r2SCAN gives a Ga dangling bond (backed by three N) with added NH2 near the interface of HfO2 on GaN(0001) (at a depth of 0.7 Å in GaN, measured from interface 1 between its Ga face (0001) and HfO₂) (remark: one site in one model; the passivant also bonds to other atoms; its depth differs with its charge; this method missed its lab check) a N-H bond length (charge state 0) of 1.017 Å, a harmonic N-H stretch wavenumber (charge state 0) of 3480 cm-1, an anharmonic N-H stretch wavenumber (charge state 0) of 3332 cm-1, a harmonic N-D stretch wavenumber (charge state 0) of 2543 cm-1 and an anharmonic N-D stretch wavenumber (charge state 0) of 2464 cm-1.